Simulation summary

Task: estimate the GGA-PBEsol result for Rh3Co7 (P3m1) (+1% biaxial strain in the (0001) plane).
Answer: mean atomic volume 11.7 Å³/atom

Task: estimate the GGA-PBEsol result for Hf1 O8 Zr3 (Amm2, No. 38) (-0.5% equibiaxial strain in (010)) (remark: doubtful).
Answer: orientationally averaged effective hole mass (harmonic average) 1.652 m_e

Q: What does GGA-PBEsol give for TiNbO4 (P-4m2) (at 1.5 GPa)?
A: The mean atomic volume is 10.0 Å³/atom.

Q: What does r2SCAN meta-GGA give for N2 Ti1 Zr1 (Cmmm, No. 65)?
A: The calculated electronic band gap is 0.00 eV.

Task: estimate the PBE+D3(BJ) result for Ga3AlN2As2 (P3m1).
Answer: formation energy per atom -0.21 eV atom⁻¹

Task: estimate the GGA-PBE result for Al2 Ni1 Rh1 (P4/mmm, No. 123) (+2.4% [001] uniaxial strain).
Answer: N(E) within ~0.2 eV of EF 0.419 states/eV per atom, mean magnitude of the group velocity on the Fermi surface 4.758 10⁵ m/s, E_strain 2.400 meV atom⁻¹ and uniaxial tensile stress (negative in compression) 2.443 GPa

Task: estimate the GGA-PBE result for Hf1 O6 Sr2 Zr1 (I4/m, No. 87) (-1.5% equibiaxial strain in (001)).
Answer: calculated electronic band gap 3.92 eV

Q: What does PBEsol+D3(BJ) give for O3 Pb2 Zn1 (C2/m, No. 12)?
A: The calculated smallest valence-to-conduction band gap at the same k-point is 1.949 eV.

Q: What does PBE+U give for B8 Gd5 Ge2 (P4/mbm, No. 127)?
A: The cell parameter a is 7.320 Å and the unit cell dimension c is 8.309 Å.

Task: estimate the r2SCAN meta-GGA result for Pb2ScTaO6 (P4/mmm) (at 4 GPa).
Answer: mean atomic volume 13.2 Å³/atom

Q: What does r2SCAN meta-GGA give for Al2 Ga2 Ge1 O8 (C2/m, No. 12)?
A: The calculated electronic band gap is 3.94 eV.

Task: estimate the PET-MAD-S 1.6 (machine-learned potential) result for TiTa2NbC4 (R3m).
Answer: formation energy per atom -0.83 eV atom⁻¹